oxygen vacancy, amorphous InGaZnO4, 3 K/ps cooling, S7 (168-atom structural model)
functional: HISS
remark: a learned potential made the glass; not checked against measurements
migration energy for long-range transport measured from the global-minimum site, charge state +2: 1.73 eV